* CaF6Mo (C2/m): r2SCAN+U average net Bader charge per Ca atom 1.72 e, average net Bader charge per Mo atom 2.67 e, average net Bader charge per F atom -0.73 e
* KSScSe (R3m): DFT-r2SCAN m* of holes parallel to the (001) plane 0.48 m₀, hole effective mass along the c axis 4.6 m₀
* IrRh3Ti4 (P4/mmm): DFT-r2SCAN N(E_F) including spin-orbit coupling 1.13 per eV per atom, cohesive energy per atom with spin-orbit coupling (SOC) 5.92 eV per atom
* Ga7RhSr2 (P-4m2): DFT-r2SCAN Sr 4d partial density of states at the Fermi level per eV per Sr atom 0.38, Rh 4d partial density of states at the Fermi level per eV per Rh atom 0.92, Ga 4s partial density of states at the Fermi level per eV per Ga atom 0.062, Ga 4p partial density of states at the Fermi level per eV per Ga atom 0.31